Calculated properties

With r²SCAN, we obtain for an In atom (bonded to 5 O and 1 H; to 6 O without the defect; 2.06 Å from the defect) at an O vacancy holding one H (charge -1; as H on metal; the missing O was bonded to 2 In and 2 Zn; nearest metals Zn at 1.9 Å, In at 2.1 Å, Zn at 2.4 Å, In at 2.5 Å and Zn at 2.9 Å) in In-Zn-O in the amorphous phase (In:Zn at. ratio 1:2) (remark: not checked against measurements; a learned potential made the glass; it may ionize in a larger cell; metals trap two of the electrons, and in HSE06 such forms are almost never as stable as charge +1; includes a lasting rearrangement of the glass; without the cell's charged background, about 0.2 eV higher per unit of positive charge; with the core hole its sign may differ) an initial-state In 1s binding-energy shift (relative to its element's mean in the defect-free film) of -0.02 eV and an initial-state In 1s binding-energy shift (relative to the same atom without the defect) of 0.16 eV. With r²SCAN, we obtain for an In atom (bonded to 5 O; 3.75 Å from the defect) at an O vacancy holding two H (charge +2; as one H on metal and a hydroxyl; the missing O was bonded to 2 In and 1 Ga; nearest metals Ga at 1.8 Å, In at 2.3 Å, In at 2.9 Å, In at 3.7 Å and Ga at 3.7 Å) in In-Ga-O in the amorphous phase (In:Ga at. ratio 1:1) (remark: not checked against measurements; a learned potential made the glass; without the cell's charged background, about 0.2 eV higher per unit of positive charge; with the core hole its sign may differ) an initial-state In 1s binding-energy shift (relative to its element's mean in the defect-free film) of -0.08 eV and an initial-state In 1s binding-energy shift (relative to the same atom without the defect) of 0.03 eV. Calculations on an In atom (bonded to 5 O and 1 H; to 5 O without the defect; 2.31 Å from the defect) at an O vacancy holding two H (charge 0; as two H on metals; the missing O was bonded to 4 In; nearest metals In at 1.9 Å, In at 2.1 Å, In at 2.4 Å, In at 2.6 Å and In at 3.4 Å) in In-Zn-O in the amorphous phase (In:Zn at. ratio 2:1) with r²SCAN (remark: not checked against measurements; a learned potential made the glass; with the core hole its sign may differ) yield an initial-state In 1s binding-energy shift (relative to its element's mean in the defect-free film) of 0.20 eV and an initial-state In 1s binding-energy shift (relative to the same atom without the defect) of -0.10 eV. With r²SCAN, we obtain for an In atom (bonded to 5 O; 3.03 Å from the defect) at interstitial H (charge +1; as a hydroxyl; nearest metals In at 2.6 Å, In at 2.6 Å, Zn at 2.7 Å, Zn at 2.7 Å and In at 3.0 Å) in amorphous multicomponent oxide with In, Ga and Zn cations in a mole ratio of 5:1:6 (remark: not checked against measurements; a learned potential made the glass; without the cell's charged background, about 0.2 eV higher per unit of positive charge; with the core hole its sign may differ) an initial-state In 1s binding-energy shift (relative to its element's mean in the defect-free film) of 0.47 eV and an initial-state In 1s binding-energy shift (relative to the same atom without the defect) of -0.15 eV. Calculations on an In atom (bonded to 6 O; 3.92 Å from the defect) at an O vacancy (charge 0; the missing O was bonded to 2 In and 1 Ga; nearest metals Ga at 1.6 Å, In at 1.9 Å, In at 2.6 Å, Ga at 3.1 Å and In at 3.6 Å) in In-Ga-O in the amorphous phase (In:Ga at. ratio 2:1) with r²SCAN (remark: not checked against measurements; a learned potential made the glass; with the core hole its sign may differ) yield an initial-state In 1s binding-energy shift (relative to its element's mean in the defect-free film) of -0.23 eV and an initial-state In 1s binding-energy shift (relative to the same atom without the defect) of 0.00 eV. With r²SCAN, we obtain for an In atom (bonded to 5 O; 3.93 Å from the defect) at an O vacancy with one H 2.1 Å away (charge -1; as H on metal; the missing O was bonded to 3 In and 1 Zn; the metals nearest to the vacant site are Zn at 1.7 Å, In at 1.7 Å, In at 2.1 Å, In at 2.6 Å and Zn at 3.6 Å) in amorphous In-Ga-Zn oxide (In:Ga:Zn = 2:1:2) (remark: not checked against measurements; a learned potential made the glass; it may ionize in a larger cell; metals trap two of the electrons, and in HSE06 such forms are almost never as stable as charge +1; without the cell's charged background, about 0.2 eV higher per unit of positive charge; with the core hole its sign may differ) an initial-state In 1s binding-energy shift (relative to its element's mean in the defect-free film) of -0.26 eV and an initial-state In 1s binding-energy shift (relative to the same atom without the defect) of -0.28 eV. Calculations on an In atom (bonded to 5 O and 1 H; to 6 O without the defect; 2.00 Å from the defect) at an O vacancy holding one H (charge -1; as H on metal; the missing O was bonded to 2 In and 2 Zn; nearest metals In at 2.2 Å, In at 2.3 Å, Zn at 2.4 Å, Ga at 2.9 Å and Zn at 3.0 Å) in amorphous In-Ga-Zn oxide (In:Ga:Zn = 2:1:3) with r²SCAN (remark: not checked against measurements; a learned potential made the glass; it may ionize in a larger cell; metals trap two of the electrons, and in HSE06 such forms are almost never as stable as charge +1; without the cell's charged background, about 0.2 eV higher per unit of positive charge; with the core hole its sign may differ) yield an initial-state In 1s binding-energy shift (relative to its element's mean in the defect-free film) of -0.23 eV and an initial-state In 1s binding-energy shift (relative to the same atom without the defect) of 0.14 eV. Calculations on an In atom (bonded to 6 O; 3.90 Å from the defect) at interstitial H (charge -1; as H on metal; nearest metals Zn at 1.7 Å, In at 1.9 Å, Zn at 2.2 Å, In at 2.5 Å and Zn at 2.9 Å) in In-Zn-O in the amorphous phase (In:Zn at. ratio 1:3) with r²SCAN (remark: not checked against measurements; a learned potential made the glass; usually not the lowest form at this charge; without the cell's charged background, about 0.2 eV higher per unit of positive charge; with the core hole its sign may differ) yield an initial-state In 1s binding-energy shift (relative to its element's mean in the defect-free film) of -0.03 eV and an initial-state In 1s binding-energy shift (relative to the same atom without the defect) of -0.04 eV. Calculations on an In atom (bonded to 6 O; 2.94 Å from the defect) at an O vacancy (charge +2; the missing O was bonded to 2 In and 1 Ga; nearest metals Ga at 2.3 Å, In at 2.5 Å, In at 2.5 Å, Ga at 2.6 Å and In at 2.9 Å) in In-Ga-O in the amorphous phase (In:Ga at. ratio 3:1) with r²SCAN (remark: not checked against measurements; a learned potential made the glass; without the cell's charged background, about 0.2 eV higher per unit of positive charge; with the core hole its sign may differ) yield an initial-state In 1s binding-energy shift (relative to its element's mean in the defect-free film) of 0.35 eV and an initial-state In 1s binding-energy shift (relative to the same atom without the defect) of 0.29 eV. With r²SCAN, we obtain for an In atom (bonded to 5 O; 2.64 Å from the defect) at interstitial H (charge -1; as a hydroxyl; nearest metals In at 2.6 Å, Ga at 2.6 Å, In at 2.6 Å, In at 2.6 Å and Ga at 2.9 Å) in amorphous multicomponent oxide with In, Ga and Zn cations in a mole ratio of 3:2:1 (remark: not checked against measurements; a learned potential made the glass; it may ionize in a larger cell; metals trap two of the electrons, and in HSE06 such forms are almost never as stable as charge +1; without the cell's charged background, about 0.2 eV higher per unit of positive charge; with the core hole its sign may differ) an initial-state In 1s binding-energy shift (relative to its element's mean in the defect-free film) of -0.05 eV and an initial-state In 1s binding-energy shift (relative to the same atom without the defect) of 0.08 eV. With r²SCAN, we obtain for an In atom (bonded to 5 O; 3.78 Å from the defect) at an O vacancy holding one H (charge -1; as H on metal; the missing O was bonded to 2 Ga and 1 Zn; nearest metals Zn at 1.6 Å, Ga at 1.7 Å, Ga at 1.9 Å, Ga at 3.2 Å and Ga at 3.2 Å) in amorphous multicomponent oxide with In, Ga and Zn cations in a mole ratio of 1:4:1 (remark: not checked against measurements; a learned potential made the glass; metals trap two of the electrons, and in HSE06 such forms are almost never as stable as charge +1; without the cell's charged background, about 0.2 eV higher per unit of positive charge; with the core hole its sign may differ) an initial-state In 1s binding-energy shift (relative to its element's mean in the defect-free film) of 0.11 eV and an initial-state In 1s binding-energy shift (relative to the same atom without the defect) of -0.12 eV. With r²SCAN, we obtain for an In atom (bonded to 5 O; 3.20 Å from the defect) at an O vacancy with one H 3.7 Å away (charge -1; as H on metal; the missing O was bonded to 1 In, 1 Ga and 2 Zn; the metals nearest to the vacant site are Zn at 1.6 Å, In at 2.0 Å, In at 2.2 Å, Zn at 2.3 Å and Ga at 3.0 Å) in amorphous multicomponent oxide with In, Ga and Zn cations in a mole ratio of 4:2:3 (remark: not checked against measurements; a learned potential made the glass; it may ionize in a larger cell; metals trap two of the electrons, and in HSE06 such forms are almost never as stable as charge +1; without the cell's charged background, about 0.2 eV higher per unit of positive charge; with the core hole its sign may differ) an initial-state In 1s binding-energy shift (relative to its element's mean in the defect-free film) of 0.27 eV and an initial-state In 1s binding-energy shift (relative to the same atom without the defect) of -0.35 eV. Calculations on an In atom (bonded to 5 O; 3.42 Å from the defect) at an O vacancy holding two H (charge +2; as one H on metal and a hydroxyl; the missing O was bonded to 1 In and 2 Ga; nearest metals Ga at 1.9 Å, In at 2.1 Å, Ga at 2.5 Å, In at 3.1 Å and Ga at 3.5 Å) in amorphous multicomponent oxide with In, Ga and Zn cations in a mole ratio of 2:3:1 with r²SCAN (remark: not checked against measurements; a learned potential made the glass; without the cell's charged background, about 0.2 eV higher per unit of positive charge; with the core hole its sign may differ) yield an initial-state In 1s binding-energy shift (relative to its element's mean in the defect-free film) of 0.38 eV and an initial-state In 1s binding-energy shift (relative to the same atom without the defect) of 0.20 eV. With r²SCAN, we obtain for an In atom (bonded to 6 O; 3.24 Å from the defect) at interstitial H (charge -1; as H on metal; nearest metals In at 1.8 Å, Zn at 2.2 Å, In at 2.8 Å, In at 3.2 Å and In at 3.2 Å) in amorphous multicomponent oxide with In, Ga and Zn cations in a mole ratio of 10:1:1 (remark: not checked against measurements; a learned potential made the glass; usually not the lowest form at this charge; includes a lasting rearrangement of the glass; without the cell's charged background, about 0.2 eV higher per unit of positive charge; with the core hole its sign may differ) an initial-state In 1s binding-energy shift (relative to its element's mean in the defect-free film) of -0.11 eV and an initial-state In 1s binding-energy shift (relative to the same atom without the defect) of -0.09 eV. With r²SCAN, we obtain for an In atom (bonded to 6 O; 3.81 Å from the defect) at interstitial H (charge +1; as a hydroxyl; nearest metals In at 2.4 Å, In at 2.7 Å, In at 2.8 Å, In at 2.9 Å and In at 3.7 Å) in amorphous In2O3 (remark: not checked against measurements; a learned potential made the glass; without the cell's charged background, about 0.2 eV higher per unit of positive charge; with the core hole its sign may differ) an initial-state In 1s binding-energy shift (relative to its element's mean in the defect-free film) of -0.18 eV and an initial-state In 1s binding-energy shift (relative to the same atom without the defect) of 0.01 eV. Calculations on an In atom (with a share of the trapped electrons; neighbours O at 2.18, 2.19, 2.23 and 2.56 Å; nearest metal In at 2.95 Å; 1.73 Å from the defect) at an O vacancy with one H 3.5 Å away (charge -1; as H on metal; the missing O was bonded to 2 In and 1 Ga; the metals nearest to the vacant site are In at 1.7 Å, In at 1.8 Å, In at 2.1 Å, In at 3.0 Å and In at 3.6 Å) in amorphous multicomponent oxide with In, Ga and Zn cations in a mole ratio of 4:1:1 with r²SCAN (remark: not checked against measurements; a learned potential made the glass; it may ionize in a larger cell; metals trap two of the electrons, and in HSE06 such forms are almost never as stable as charge +1; without the cell's charged background, about 0.2 eV higher per unit of positive charge; with the core hole its sign may differ) yield an initial-state In 1s binding-energy shift (relative to its element's mean in the defect-free film) of 0.45 eV and an initial-state In 1s binding-energy shift (relative to the same atom without the defect) of 0.20 eV.